Computed values

Within DFT (PBEsol), a neutral vacant nitrogen site (Va(N)) (next to 4 Nb and 2 Ti) in NbTi2N3 [I4/mmm, No. 139] (30-atom cell, from the pure elements) is found to have a formation energy E_f of 2.1 eV.

A neutral vacant tungsten site (Va(W)) (next to 10 Si) in W3GeSi5 [Cm, No. 8] (27-atom cell, from the pure elements) was studied in DFT (PBE), where its formation energy E_f equals 3.0 eV.

A neutral Cs vacancy in Cs2O [R-3m] (36-atom cell, O-rich) was studied in r2SCAN meta-GGA (remark: doubtful: it includes the strain energy of another functional's geometry), where its formation energy E_f equals 0.6 eV.

Within PET-OMAD-S (machine-learned potential), a neutral vacant silicon site (Va(Si)) in CdSiH6 [R-3, No. 148] (32-atom cell, from the pure elements) (remark: doubtful: it relaxed to a cell whose proportions differ from the given one's by over 8%) is found to have a formation energy E_f of 5.8 eV.

A neutral Ni-on-Ta antisite in TiTaNi4 [F-43m] (24-atom cell, from the pure elements) was studied in vdW-DF-C09 (remark: doubtful: it includes the strain energy of another functional's geometry), where its formation energy E_f equals 0.1 eV.

A neutral Cu interstitial in Ca3PI3 [I4132] (28-atom cell, from the pure elements) was studied in MACE-MPA-0 (machine-learned potential), where its formation energy E_f equals 1.5 eV.

Within r2SCAN+rVV10, neutral germanium on the silicon site (Ge(Si)) in SnGeSi2O8 [C2, No. 5] (24-atom cell, from the pure elements) is found to have a formation energy E_f of 3.7 eV.

Within DFT (PBEsol), a neutral O vacancy (site 4 of 5) in K3TaNb2O9 [Amm2] (30-atom cell, from the pure elements) is found to have a formation energy E_f of 5.4 eV.

A neutral Al-on-P antisite (next to 1 Al and 3 Ga) in Ga5AlP2As4 [Pm] (24-atom cell, from the pure elements) was studied in DFT (PBE) (remark: doubtful: it includes the strain energy of another functional's geometry), where its formation energy E_f equals 2.9 eV.

Within PET-OMat-S (machine-learned potential), a neutral vacant nitrogen site (Va(N)) (next to 1 Al and 3 In) in AlInN2 [P3m1, No. 156] (36-atom cell, from the pure elements) is found to have a formation energy E_f of 1.2 eV.

Within r2SCAN meta-GGA, a neutral Hf vacancy (next to 6 N) in Hf2TiCN2 [P3m1] (24-atom cell, from the pure elements) is found to have a formation energy E_f of 3.0 eV.

Within MACE-MPA-0+D3(BJ) (machine-learned potential), neutral bismuth on the tellurium site (Bi(Te)) in BiNaSeTe [R3m, No. 160] (28-atom cell, from the pure elements) is found to have a formation energy E_f of 1.2 eV.